compound  symmetry  system  theory  remark  isotropic ¹⁷O hyperfine constant A_iso [MHz]  anisotropic ¹⁷O hyperfine coupling constant b (A∥ = a + 2b) [MHz]
baddeleyite-type hafnium oxide  -  (V(O)–In(Hf)) defect complex, charge 0, spin 1/2, on the O site with 3 Hf at a mean 2.08 Å, about C1 symmetry, nucleus: O with 3 Hf at 2.10 to 2.21 Å and 1 In at 2.29 Å, 2.29 Å from the atom with the most spin  r²SCAN on HSE06 geometries  this charge is never the stable one; in a test radical the isotropic part was over 25% off the all-electron value  -22.7  -3.37
quartz (silica)  P3_221  (P(Si)–C(O)) defect complex, charge 0, spin 1/2, about C1 symmetry, nucleus: O with 2 Si at 1.61 to 1.63 Å, 2.81 Å from the atom with the most spin  r²SCAN on HSE06 geometries  in a test radical the isotropic part was over 25% off the all-electron value  -5.36  -4.84